SnSbTeSe2 (P21/m, #11) / r2SCAN+rVV10 / C44 15.9 GPa / C55 4.7 GPa / C66 8.2 GPa / C15 -2.0 GPa / C25 0.5 GPa / C35 8.7 GPa